Task: estimate the PET-OMat-S (machine-learned potential) result for Cd$_5$PbSe$_4$Te$_2$ [P3m1].
Answer: formation energy -0.51 eV per atom